First-principles data

When Hg2PdZr (P4/mmm, no. 123) is calculated with rSCAN (remark: doubtful: it includes the strain energy of another functional's geometry), the mixing enthalpy with respect to P4/mmm ZrHg and P4/mmm PdHg is 49.31 meV per atom.